Q: What does ωB97M-V//r²SCAN+rVV10 give for triethylaluminium adsorbed on SiOCH model surface of methylated a-SiO$_{2}$ (2.8 Si-CH$_{3}$/nm², 1.4 OH/nm²) (surface cell area 1.45 nm²) (remark: not checked against measurements; one patch of a glass that a learned potential made; the slab may have a lower form)?
A: The adsorption energy of the intact molecule, negative when bound is -1.13 eV.

Task: estimate the RPBE//r²SCAN+rVV10 result for N,N-dimethylaniline adsorbed on bare Ru(0001) slab (surface cell area 1.01 nm²) (remark: not checked against measurements).
Answer: adsorption energy of the intact molecule, negative when bound -0.53 eV